Ba2Te3 (space group I41md, #109) by DFT-r2SCAN → net magnetic moment μ 0.00 μB/atom
Mg2Ge2As3P (space group C2, #5) by r2SCAN, of the electrons alone, at long wavelengths → Δn 0.135, refractive index 3.095
Y3RuCu2 (space group P-3m1, #164) by DFT-r2SCAN → density 6.74 g cm⁻³, energy above the lowest-energy combination of other phases 12 meV atom⁻¹, crystal binding energy relative to isolated atoms 4.69 eV per atom, D(EF) 0.66 per eV per atom
Zn3TeS2 (space group Imm2, #44) by DFT-HSE06 → computed minimum direct band gap 2.20 eV
BeCdGe2As4 (space group I-4, #82) by Boltzmann equation in r2SCAN+rVV10 → relative coherence contribution to the lattice thermal conductivity at 300 K (BTE, r2SCAN) 0.32 %, lattice thermal conductivity anisotropy κ_max/κ_min at 300 K (dispersion-corrected r2SCAN) 1.26, lattice thermal conductivity along the least conductive direction at 300 K (dispersion-corrected r2SCAN) 12.14 W/m-K, r2SCAN+vdW average phonon linewidth-to-frequency ratio at 300 K 0.6 %, average κL at 300 K (BTE, r2SCAN) 14.25 W/m-K
Tb2CTe (space group P63/mmc, #194) by DFT-r2SCAN (remark: 4f moments left out) → net magnetic moment μ 0.00 μB/atom
ZnInAsTe (space group I212121) by DFT-r2SCAN → V/N 28.6 Å³ per atom
LaAu2Zn3 (space group P6/mmm, #191), (20-21)-oriented surface by DFT-r2SCAN → surface energy γ 1.08 J/m2
L12 zirconium trialuminide by DFT-r2SCAN → density 4.19 g cm⁻³, energy above the lowest-energy combination of other phases 24 meV atom⁻¹, crystal binding energy relative to isolated atoms 4.62 eV per atom, D(EF) 0.42 per eV per atom; vs measured: ZrAl3 (tetragonal, I4/mmm): density 4.1 g/cm³
NaErMo2O8 (space group I-4, #82) by r2SCANh → static dielectric constant κ 12.1
TiGeSi (space group Cmcm, #63) by r2SCAN, from the optical spectrum → plasma frequency of the conduction electrons 3.05 eV
barium zinc oxide (space group P3121, #152), temperature: 300, carriers: electrons, doping: 19 by strained cells' stresses (r2SCAN+rVV10) → longitudinal elastic constant supplied to AMSET 145 GPa